First-principles data

PBE+SOC predicts that hafnium titanium nitride (HfTi$_2$N$_3$) [P2$_1$/m, no. 11] has a formation energy of -1.7 eV per atom. MACE-MPA-0 (machine-learned potential) predicts that Co$_3$Ge$_2$Mo$_3$Si [P$\bar{6}$, no. 174] has a formation energy of -0.2 eV per atom. PBE gives intermetallic CoNi$_3$W$_8$ [Pm$\bar{3}$m, no. 221] a formation energy of 0.8 eV per atom. PET-OMat-S (machine-learned potential) predicts that Bi$_2$Co$_4$LiP [P4/mmm, no. 123] has a formation energy of -0.1 eV per atom. PBE predicts that lead zirconium sulfide (Pb$_3$Zr$_2$S$_7$) [I4/mmm, no. 139] (remark: doubtful: it includes the strain energy of another functional's geometry) has a formation energy of -0.8 eV per atom. r2SCAN predicts that rutile O$_2$Sn (remark: doubtful: it includes the strain energy of another functional's geometry) has a formation energy of -1.9 eV per atom. In experiments on O2Sn (P42/mnm), the formation enthalpy is -138.8 kcal/mol (rutile). PBEsol gives ordered Zr$_{0.75}$Hf$_{0.25}$O$_2$ [P$\bar{4}$m2, no. 115] a formation energy of -3.6 eV per atom. PBE predicts that intermetallic Pt$_7$Cu [Fm$\bar{3}$m, no. 225] (remark: doubtful: it includes the strain energy of another functional's geometry) has a formation energy of 0.0 eV per atom. PBE+U gives magnesium iron vanadium oxide (MgFeV$_2$O$_6$) [P1, no. 1] a formation energy of -2.4 eV per atom. LDA gives PtNi3GeSi3 [Pm] a formation energy of -0.5 eV per atom. PBEsol gives ordered Ni$_2$Ge$_{0.5}$Si$_{0.5}$ [P$\bar{6}$m2, no. 187] a formation energy of -0.5 eV per atom. SevenNet-0+D3(BJ) (machine-learned potential) predicts that BaMgS2O7 [Ama2] has a formation energy of -1.9 eV per atom. PBE gives nickel hafnium titanium oxide (Ni$_2$HfTiO$_6$) [R3, no. 146] a formation energy of -2.2 eV per atom. revPBE gives yttrium gallium nitride (YGaN$_2$) [R$\bar{3}$m, no. 166] a formation energy of -0.8 eV per atom. PBE predicts that Lu2In3Ga3 [Pmm2] has a formation energy of -0.4 eV per atom. PW91 gives MgRuSb2 [R3m] (remark: doubtful: it includes the strain energy of another functional's geometry) a formation energy of 0.2 eV per atom. PBE predicts that tungsten nitride (WN$_2$) [P6$_3$/mmc, no. 194] has a formation energy of -0.3 eV per atom. MACE-MPA-0 (machine-learned potential) gives Al2ScInN4 [P2/m] a formation energy of -1.0 eV per atom. PBE predicts that titanium tungsten aluminum carbide (TiW$_3$Al$_2$C$_2$) [P$\bar{3}$m1, no. 164] (ordered P$\bar{3}$m1 structure with 17% unlike-atom pairs) (remark: doubtful: it includes the strain energy of another functional's geometry) has a formation energy of -0.3 eV per atom. PBE predicts that bismuth ruthenium iron oxide (Bi$_2$RuFeO$_6$) [R3, no. 146] (remark: doubtful: it includes the strain energy of another functional's geometry) has a formation energy of -1.0 eV per atom. PBE gives yttrium cobalt silicide (YCo$_2$Si$_2$) [I4/mmm, no. 139] (remark: doubtful: it includes the strain energy of another functional's geometry) a formation energy of -0.8 eV per atom. PBE gives yttrium platinum silicide (YPt$_2$Si$_2$) [I4/mmm, no. 139] a formation energy of -1.0 eV per atom. PBEsol predicts that tin lead silicide (Sn$_3$Pb$_9$Si$_4$) [P3m1, no. 156] has a formation energy of 0.4 eV per atom. r2SCAN gives α-quartz O$_2$Si (remark: doubtful: it includes the strain energy of another functional's geometry) a formation energy of -3.0 eV per atom. When it is measured, the formation enthalpy is -910.86 kJ/mol, or -3.1468 eV/atom (low quartz, 298.15 K, fluorine combustion calorimetry). LAK gives CSiSn$_2$ [P$\bar{4}$m2, no. 115] a formation energy of 0.7 eV per atom. rSCAN gives CaBi3 [Pm-3m] (remark: doubtful: it includes the strain energy of another functional's geometry) a formation energy of -0.4 eV per atom. PBE gives Ge$_2$Pt$_5$RuSi [Pm, no. 6] a formation energy of -0.4 eV per atom. PBEsol predicts that intermetallic Cr$_2$MnPt$_3$Ni$_2$ [Cmmm, no. 65] (remark: not the ground state) has a formation energy of -0.1 eV per atom. PBEsol predicts that lead niobium tin oxide (Pb$_2$NbSnO$_6$) [P4/mmm, no. 123] has a formation energy of -1.8 eV per atom. r2SCAN predicts that lanthanum iridium silicide (LaIr$_3$Si$_2$) [P6/mmm, no. 191] has a formation energy of -1.0 eV per atom. r²SCAN+rVV10 gives lanthanum scandium gallium oxide (LaScGa$_2$O$_6$) [I$\bar{4}$2m, no. 121] a formation energy of -2.9 eV per atom. r2SCAN gives potassium platinum carbide (K$_2$PtC$_2$) [P$\bar{3}$m1, no. 164] a formation energy of -0.2 eV per atom.